monoclinic TiMo2NbC2 (No. 6); GGA-PBEsol; longitudinal speed of sound in a polycrystal: 7.232 km/s; transverse speed of sound in a polycrystal: 4.011 km/s; elastic Debye temperature: 570.4 K
wurtzite BP; AFQMC; cohesive energy: 5.250 eV/atom; vs experimental value: BP (F-43m): cohesive energy 5.04 eV per atom (heats of formation)
rhombohedral ordered Ge0.25Si0.75 (No. 148), under uniaxial strain of +1% in the [0001] direction, other dimensions fixed; optB86b-vdW; density of states within about 0.2 eV of the Fermi level: 0.093 states/eV per atom
tetragonal In2AlP2As (No. 119), biaxially strained by +1.6% in the (001) plane; GFN1-xTB (tight binding); energy relative to the unstrained cell: 2.636 meV/atom; mean in-plane stress, positive in tension: 1.054 GPa
zinc-blende SrO; DFT-LDA; static dielectric constant: 7; vs experimental value: SrO (Fm-3m): static permittivity 13.3 (273 K, at 2 MHz)
orthorhombic CrAg5 (No. 65); r²SCAN; formation energy: 0.1 eV/atom
VZn3 (Pm-3m); rSCAN; density of states within about 0.2 eV of the Fermi level: 0.457 states/eV per atom; mean Fermi velocity: 3.918 10⁵ m/s
trigonal BaSrAl3GaO8 (No. 143); GGA-PBEsol; transverse speed of sound in a polycrystal: 3.282 km/s; elastic Debye temperature: 455.8 K
monoclinic PtNb2S4Se2 (No. 12); BEEF-vdW; calculated band gap: 0.0 eV
Ba2MgCdAu4Zn2 (C222); GGA-PBEsol; longitudinal speed of sound in a polycrystal: 2.985 km/s; transverse speed of sound in a polycrystal: 1.349 km/s; elastic Debye temperature: 158.5 K
tetragonal ZrMoN (No. 129); HSE; volume: 13 Å³/atom
trigonal Zn8S3SeTe4 (No. 156); PET-OMat-S (machine-learned potential) (remark: without LO-TO splitting); highest zone-center phonon frequency: 302 cm-1